Calculated properties

kesterite Ag₂ZnGeS₄ [I4̄], Al substitutional on Zn by r2SCAN with HSE06 band edges (remark: further charges may be stable) => N_unpaired (q = +1) 0.00, N_unpaired (q = 0) 1
yavapaiite-type BaHf(PO₄)₂, Ba vacancy by r2SCAN with HSE06 band edges => N_unpaired (q = -1) 1, N_unpaired (q = -2) 0.00
(110)-oriented Ta₅Ge₃ surface [I4/mcm], terminated by a half layer of Ge over 2 Ta by DFT-r2SCAN => perpendicular relaxation of the outermost germanium atoms away from the slab's central plane -0.06 Å
SrSb₂F₁₂ [C2] by r2SCAN+rVV10 => hull distance 33 meV per atom, E_coh 4.09 eV atom⁻¹, density 4.16 g cm⁻³, ΔHf (incl. SOC) -2.872 eV atom⁻¹
C14 Laves phase TaFe₂, tin dissolved at low concentration by DFT-r2SCAN (remark: it replaces Ta; with a chemical potential of -0.25 eV for the replaced atom) => ΔH_sol (elemental solute reference) 0.11 eV
(001)-oriented Li₅TaO₅ surface [C2/m], terminated by a half layer of Li over Li and O, from the bulk band edges by DFT-r2SCAN => electron affinity χ 0.16 eV
Ti₂Ir₂BiAs [Pm], Te substitutional on As, Wyckoff site 1b, x = 0.62, y = 0.5, z = 0.39 by DFT-HSE06 (remark: further charges may be stable) => (+/0) thermodynamic transition level above the valence band edge 1.07 eV, (+/0) thermodynamic transition level below the conduction band edge 0.17 eV
Sr2RhF8 [C2/m], (010) surface, ending in 2 F over Sr2RhF4, from the bulk band edges by DFT-r2SCAN => electron affinity χ 6.68 eV